orthorhombic intermetallic ScRh4Al3 (space group Pmmm), constrained to the ScRh4Ga3 lattice
functional: MS-PBEl
calculated band gap: 0.00 eV

orthorhombic Ba3GeAlSn2 (space group Imm2), -4.5% strain along the [100] axis, no transverse cell relaxation
functional: DFT-HSE06
calculated band gap: 0.00 eV

trigonal BaSbAsO6 (space group P-31m)
functional: DFT-HSE06
calculated band gap: 4.55 eV

tetragonal cesium titanium tungsten nitride Cs2TiWN4 (space group I-4)
functional: DFT-HSE06
calculated band gap: 2.48 eV

cubic intermetallic Mn7Sn (space group Fm-3m)
functional: DFT-PBEsol
remark: doubtful
calculated band gap: 0.00 eV

rhombohedral silver iodide AgI3 (space group R-3m), pressure: 6 GPa
functional: MS0
calculated band gap: 0.00 eV

monoclinic hafnium manganese selenide Hf2MnSe4 (space group C2/m)
functional: PBEsol+DMFT
calculated band gap: 0.00 eV

HfSn4Se10 (space group P-3m1)
functional: DFT (LDA)
calculated band gap: 0.45 eV

tetragonal cobalt iridium silicide CoIr5Si3 (space group I-4m2)
functional: HSE12s
calculated band gap: 0.00 eV

hexagonal C3Si3N8 (space group P-6)
functional: DFT-r2SCAN
calculated band gap: 2.66 eV

monoclinic In3Al2PSb4 (space group C2), +3% (001) biaxial strain
functional: GW (G₀W₀@r2SCAN)
calculated band gap: 0.81 eV

CuIn2Bi (space group R3m), at 3 GPa
functional: DFT-HSE06
calculated band gap: 0.00 eV